Calculated properties

rev-vdW-DF2 run on dissociation of adsorbed CO into C and O adatoms on Ir(211) at an initial O coverage of 3.7 nm⁻², cell cross-section 1.09 nm^2 finished: C-O bond length in the transition state (breaking bond) = 2.09 Å, ν_imag of the transition state (magnitude, slab frozen) = 235 1/cm, q_Bader(ads) at the TS = -1.02 e, zero-point energy correction to the forward activation energy = -0.07 eV